Relaxed structures from a DFT study of SiHMe3 adsorbed on bare θ-TaN(0001), ending in Ta

They can include metastable forms and reference structures, such as a clean host or a free molecule. Learned potentials proposed many of the starting structures, and made any amorphous part.

A slab (C3H10N36SiTa48), relaxed in vdW-DF2 with the first 36 atoms held:
98
Lattice="10.427 0 0 -5.2135 9.03 0 0 0 30.819" pbc="T T F"
Ta 0 0 5.137
Ta 5.214 0 5.137
Ta 2.606 1.505 5.137
Ta 7.82 1.505 5.137
Ta 0 3.01 5.137
Ta 5.214 3.01 5.137
Ta -2.606 4.515 5.137
Ta 2.606 4.515 5.137
Ta 0 6.02 5.137
Ta 5.213 6.02 5.137
Ta -2.606 7.525 5.137
Ta 2.606 7.525 5.137
N 3.475 0 6.616
N 8.689 0 6.616
N 0.869 1.505 6.616
N 6.083 1.505 6.616
N -1.738 3.01 6.616
N 3.475 3.01 6.616
N 0.869 4.515 6.616
N 6.083 4.515 6.616
N -1.738 6.02 6.616
N 3.475 6.02 6.616
N -4.345 7.525 6.616
N 0.869 7.525 6.616
Ta 0 0 8.095
Ta 5.214 0 8.095
Ta 2.606 1.505 8.095
Ta 7.82 1.505 8.095
Ta 0 3.01 8.095
Ta 5.214 3.01 8.095
Ta -2.606 4.515 8.095
Ta 2.606 4.515 8.095
Ta 0 6.02 8.095
Ta 5.213 6.02 8.095
Ta -2.606 7.525 8.095
Ta 2.606 7.525 8.095
N 3.475 -0.001 9.575
N 8.687 0.002 9.577
N 0.868 1.505 9.575
N 6.083 1.507 9.582
N 3.478 3.009 9.577
N 8.686 3.009 9.579
N 0.869 4.513 9.575
N 6.082 4.512 9.581
N -1.74 6.018 9.576
N 3.476 6.019 9.574
N 0.869 7.525 9.575
N 6.082 7.523 9.576
Ta -0.001 0.002 11.059
Ta 5.216 0.004 11.063
Ta 2.61 1.504 11.059
Ta 7.818 1.506 11.075
Ta -0.003 3.01 11.062
Ta 5.215 3.011 11.076
Ta 2.61 4.515 11.06
Ta 7.819 4.513 11.071
Ta -0.002 6.018 11.058
Ta 5.215 6.017 11.063
Ta -2.608 7.523 11.059
Ta 2.604 7.528 11.058
N 8.686 0.001 12.508
N 0.875 1.506 12.492
N 6.085 1.509 12.532
N 3.477 3.006 12.511
N 8.684 3 12.525
N 0.872 4.511 12.491
N 6.077 4.506 12.526
N -1.737 6.02 12.505
N 3.471 6.026 12.498
N 0.864 7.523 12.493
N 6.08 7.524 12.495
N -1.736 9.025 12.501
Ta 0.004 0.005 14.006
Ta 2.599 1.5 14.006
Ta 0.035 3.013 14.014
Ta 2.597 4.522 14.011
Ta 7.828 4.494 14.027
Ta 0.005 6.015 14.009
Ta 5.174 6.046 14.012
Ta -2.601 7.531 14.007
Ta 2.615 7.52 14.005
Ta -0.018 8.997 14.008
Ta 7.824 1.508 14.079
Ta 5.199 3.003 14.081
H 6.934 6.032 15.008
H 8.182 0.657 16.289
H 4.335 2.917 16.292
Si 7.002 3.046 16.364
C 7.847 1.428 17.007
C 5.175 3.015 17.007
H -1.548 4.501 17.316
H -3.088 5.375 17.37
C 7.806 4.397 17.483
H 8.744 1.703 17.568
H 4.974 3.942 17.55
H 7.144 0.906 17.662
H 5.061 2.16 17.68
H 7.652 4.059 18.515
